| Crystal | System | Functional | Remark | Result |
|---|---|---|---|---|
| slab model of the antipolar orthorhombic Pbca ZrO2 (100) surface (free-standing, 6 cation layers) | hkl in the 10.1 × 5.3 × 5.1 Å cell setting, 1 H2O/27 Å² adsorbed on each face | HSE06 on r²SCAN+rVV10 geometries | not checked against measurements | formation energy relative to monoclinic P21/c bulk and gas-phase H2O at 0 K 266.3 meV per cation; parent-crystal ΔE vs. bulk monoclinic (P21/c) 55.1 meV per cation |
| m-HfO2 (111) slab in vacuum (P21/c, 2 cation layers) | 4 H2O adsorbed on each surface per 49 Å² cell | HSE06 on r²SCAN+rVV10 geometries | not checked against measurements | formation energy relative to monoclinic P21/c bulk and gas-phase H2O at 0 K -55.8 meV per cation |